Computed values

| crystal | space group | functional | result |
|---|---|---|---|
| Sr₃P₄ | #43 | r2SCAN+rVV10 | mean Bader atomic volume of strontium 19.4 Å^3; mean Bader atomic volume of phosphorus 30.5 Å^3 |
| MoNi₁₂Sn₃ | #123 | DFT (r2SCAN) | mean Bader atomic volume of molybdenum 13.0 Å^3; mean Bader atomic volume of nickel 11.6 Å^3; mean Bader atomic volume of tin 14.9 Å^3 |
| Ta₃W | #123 | DFT (r2SCAN) | mean Bader atomic volume of tantalum 16.5 Å^3; mean Bader atomic volume of tungsten 20.1 Å^3 |
| Y₂Zr₂S₇ | #44 | DFT (r2SCAN) | mean Bader atomic volume of yttrium 14.0 Å^3; mean Bader atomic volume of zirconium 12.7 Å^3; mean Bader atomic volume of sulfur 23.6 Å^3 |
| Na₃GeS₃ | #14 | DFT (r2SCAN) | mean Bader atomic volume of sodium 10.0 Å^3; mean Bader atomic volume of germanium 14.5 Å^3; mean Bader atomic volume of sulfur 37.8 Å^3 |
| BaMnF₆ | #148 | r2SCAN+U | mean Bader atomic volume of barium 25.4 Å^3; mean Bader atomic volume of manganese 6.1 Å^3; mean Bader atomic volume of fluorine 14.3 Å^3 |
| C₁₄H₁₈Cl₂HgN₂ | #117 | r2SCAN+rVV10 | mean Bader atomic volume of nitrogen 13.1 Å^3; mean Bader atomic volume of hydrogen 6.9 Å^3; mean Bader atomic volume of mercury 19.2 Å^3; mean Bader atomic volume of carbon 10.3 Å^3; mean Bader atomic volume of chlorine 29.6 Å^3 |
| Ba₂Al₆O₁₁ | #58 | DFT (r2SCAN) | mean Bader atomic volume of barium 23.9 Å^3; mean Bader atomic volume of aluminum 3.4 Å^3; mean Bader atomic volume of oxygen 15.4 Å^3 |
| Ba₄NbAs₄ | #137 | r2SCAN+rVV10 | mean Bader atomic volume of barium 30.7 Å^3; mean Bader atomic volume of niobium 16.6 Å^3; mean Bader atomic volume of arsenic 42.1 Å^3 |
| Cs₂RbAuF₆ | #225 | DFT (r2SCAN) | mean Bader atomic volume of cesium 37.4 Å^3; mean Bader atomic volume of rubidium 23.2 Å^3; mean Bader atomic volume of gold 14.8 Å^3; mean Bader atomic volume of fluorine 16.7 Å^3 |
| Rb₃NaFe₂Cl₈ | #12 | r2SCAN+U+rVV10 | mean Bader atomic volume of rubidium 29.2 Å^3; mean Bader atomic volume of sodium 8.6 Å^3; mean Bader atomic volume of iron 13.4 Å^3; mean Bader atomic volume of chlorine 34.7 Å^3 |
| La₂ScRh₄Sn₃ | #115 | DFT (r2SCAN) | mean Bader atomic volume of lanthanum 22.8 Å^3; mean Bader atomic volume of scandium 11.9 Å^3; mean Bader atomic volume of rhodium 23.6 Å^3; mean Bader atomic volume of tin 21.8 Å^3 |
| Na₄Al₃Si₃O₁₂Cl | #218 | DFT (r2SCAN) | mean Bader atomic volume of sodium 9.5 Å^3; mean Bader atomic volume of aluminum 3.5 Å^3; mean Bader atomic volume of silicon 2.8 Å^3; mean Bader atomic volume of oxygen 19.6 Å^3; mean Bader atomic volume of chlorine 46.4 Å^3 |
| Y6NiSe3S2 | C2/m | DFT (r2SCAN) | mean Bader atomic volume of yttrium 15.9 Å^3; mean Bader atomic volume of nickel 30.1 Å^3; mean Bader atomic volume of selenium 31.7 Å^3; mean Bader atomic volume of sulfur 27.8 Å^3 |
| Fe₃Al₂Si₃O₁₂ | #9 | r2SCAN+U | mean Bader atomic volume of iron 9.6 Å^3; mean Bader atomic volume of aluminum 3.1 Å^3; mean Bader atomic volume of silicon 2.8 Å^3; mean Bader atomic volume of oxygen 12.4 Å^3 |
| Sc2CoAs | Amm2 | DFT (r2SCAN) | mean Bader atomic volume of scandium 11.6 Å^3; mean Bader atomic volume of cobalt 22.3 Å^3; mean Bader atomic volume of arsenic 25.3 Å^3 |